W$_{4}$VFeSe$_{12}$ [Pm] / r²SCAN / calculated band gap: 0.47 eV